Calculated properties

Q: What does HISS give for an intermetallic MgY2Ag(110) slab (space group P4/mmm) (7.8 Å film)?
A: The density of states within about 0.2 eV of the Fermi level is 0.934 states/eV per atom.

Q: What does DFT-r2SCAN give for the hafnium tin sulfide HfSnS2 (space group R-3m)?
A: The density of states within about 0.2 eV of the Fermi level is 0.446 states/eV per atom and the mean Fermi velocity is 6.894 10⁵ m/s.